First-principles data

With r²SCAN, we obtain for Mn$_{4}$Ir$_{2}$GaSi (P$\bar{4}$m2) a rigidity modulus of 84.1 GPa, a Young's modulus of 216 GPa, a Poisson ratio of 0.28, a mass per unit volume of 10.9 g/cm3, a bulk modulus (K) of 165 GPa and a universal anisotropic index of 0.39.